Calculated properties

Task: estimate the r2SCAN+rVV10 result for AgCu3S8 (R-3, No. 148).
Answer: G 34 GPa and Young's modulus E 91 GPa

Task: estimate the r²SCAN result for TiNiP (Pnma, No. 62).
Answer: G 106 GPa and Young's modulus E 271 GPa

Q: What does r2SCAN+rVV10 give for CaAgSb (Pnma, No. 62)?
A: The G is 30 GPa and the Young's modulus E is 76 GPa.

Task: estimate the r²SCAN result for Ir4O (Pm-3m, No. 221).
Answer: G 39 GPa and Young's modulus E 113 GPa